According to r2SCAN+rVV10, C8H28Cl8N4O2Sn [P-1] has a mean electron mass of 2.30 electron masses.
At the r2SCAN+rVV10 level, NbK2Br4Cl2 [C2/m] shows a mean electron mass of 2.10 electron masses.
At the r²SCAN level, diindium trioxide [R3m] shows a mean electron mass of 0.18 electron masses. In the lab, In2O3 (cubic, Ia-3) shows an electron mass of 0.3 m_e.
According to r²SCAN, CuNaS2 [Pnnm] has a mean electron mass of 0.85 electron masses.
At the r²SCAN level, Tl2Ag2MnO6 [C2/m] shows a mean electron mass of 0.47 electron masses.
At the r2SCAN+rVV10 level, C4H6N4O [P21/c] shows a mean electron mass of 6.60 electron masses.
According to r2SCAN+rVV10, AuS2Cl2 [P-1] has a mean electron mass of 1.40 electron masses.
At the r²SCAN level, Np(PO4)F [C2/m] shows a mean electron mass of 45.00 electron masses.